DFT results

## glassy InGaZnO4, In atom (bonded to 6 O; 3.92 Å from the defect) at an O vacancy (charge 0; the missing O was bonded to 1 In and 3 Zn; nearest metals Zn at 1.6 Å, In at 1.7 Å, Zn at 1.8 Å, Zn at 2.8 Å and Zn at 3.3 Å)
HSE06 on r²SCAN geometries results
remark: such values missed their lab check, which had only other elements; a learned potential made the glass; includes a lasting rearrangement of the glass; the sign means little, as η is near 1
quadrupole coupling C_Q of ¹¹⁵In: -119 MHz